{"compound": "monoclinic Mg2MnWO6", "space_group": "P2_1/c, monoclinic", "system": "magnetic moments reversed on every other (001) plane", "method": "PBEsol+SOC", "remark": "doubtful: it includes the strain energy of another functional's geometry", "energy relative to the ferromagnetic start [meV per Mn atom]": -17.54}